| Compound | Space group | System | Functional | Surface energy [J/m2] |
|---|---|---|---|---|
| Bi2SbTe(11-20) surface | R-3m | 6.9 Å thin film | PET-MAD-S 1.6 (machine-learned potential) | 0.51 |